- VPt$_3$Se$_6$Te$_2$ [P3m1]: PBEsol+DMFT max. long-lived d moment (PM state) 2.117 μB, highest instantaneous on-site magnetic moment of the d electrons 2.518 μB
- Ni$_3$N$_2$ [R$\bar{3}$c]: PBEsol+DMFT max. long-lived d moment (PM state) 0.149 μB, highest instantaneous on-site magnetic moment of the d electrons 1.163 μB, quasiparticle mass enhancement factor m*/m$_b$ 1.396
- Mn$_5$FeAu$_2$N$_2$ [I4/mmm]: PBEsol+DMFT max. long-lived d moment (PM state) 3.518 μB, highest instantaneous on-site magnetic moment of the d electrons 3.690 μB
- VPt$_4$Ge$_3$ [I4/mmm]: PBEsol+DMFT max. long-lived d moment (PM state) 1.914 μB, highest instantaneous on-site magnetic moment of the d electrons 2.472 μB
- diiron silicide (Fe$_2$Si) [P$\bar{3}$m1], (0001)-plane biaxial strain: -0.5%: PBEsol+DMFT max. long-lived d moment (PM state) 2.291 μB, highest instantaneous on-site magnetic moment of the d electrons 2.566 μB
- TiRuP$_2$O$_8$ [Amm2]: PBEsol+DMFT max. long-lived d moment (PM state) 0.243 μB, highest instantaneous on-site magnetic moment of the d electrons 1.678 μB, quasiparticle mass enhancement factor m*/m$_b$ 1.172
- Ca3Fe2O5Cl2 [I4/mmm]: PBEsol+DMFT max. long-lived d moment (PM state) 4.607 μB, highest instantaneous on-site magnetic moment of the d electrons 4.642 μB
- SrCo$_3$O$_4$ [P4/mmm]: PBEsol+DMFT max. long-lived d moment (PM state) 2.867 μB, highest instantaneous on-site magnetic moment of the d electrons 2.899 μB
- Zr$_4$Ir$_2$Co [R$\bar{3}$m], (0001)-plane biaxial strain: +1%: PBEsol+DMFT max. long-lived d moment (PM state) 0.708 μB, highest instantaneous on-site magnetic moment of the d electrons 1.564 μB, quasiparticle mass enhancement factor m*/m$_b$ 1.538
- Ni5Ag3 [Fmmm], -3.6% uniaxial strain along [100]: PBEsol+DMFT max. long-lived d moment (PM state) 0.446 μB, highest instantaneous on-site magnetic moment of the d electrons 1.020 μB, quasiparticle mass enhancement factor m*/m$_b$ 3.002
- Ni$_4$CoAl$_5$ [P4/mmm]: PBEsol+DMFT max. long-lived d moment (PM state) 0.207 μB, highest instantaneous on-site magnetic moment of the d electrons 1.312 μB, quasiparticle mass enhancement factor m*/m$_b$ 1.220
- SrRhNiBiSb [P4/nmm]: PBEsol+DMFT max. long-lived d moment (PM state) 0.121 μB, highest instantaneous on-site magnetic moment of the d electrons 1.131 μB, quasiparticle mass enhancement factor m*/m$_b$ 1.172